Simulation summary

When an ordered monolayer of the sulfonic acid C18H38O3S (R-SO3H → RSO3* + ½ H2, R = octadecyl) on clean copper (100) surface (areal density 5.26 nm⁻², 2-molecule supercell) is calculated with rev-vdW-DF2 (remark: not checked against measurements), the reaction energy per molecule relative to the uncoated surface and gas-phase molecules (negative = favorable) is -2.73 eV, the grafting energy per unit area from the vapour onto the ungrafted surface (negative = favourable) is -14.3 eV/nm² and the WF of the uncoated surface is 4.82 eV.

When an ordered monolayer of the silanetriol C6H8O3Si (O-H* + R-Si(OH)3 → O-Si(OH)2R* + H2O, R = phenyl) on hydroxylated α-Al2O3(0001) slab with 15.3 bridging OH per nm² of surface (areal density 3.41 nm⁻², 2-molecule supercell) is calculated with optB88-vdW on rev-vdW-DF2 geometries (remark: not checked against measurements; the silanes aren't cross-linked), the reaction energy per molecule relative to the uncoated surface and gas-phase molecules (negative = favorable) is -0.71 eV.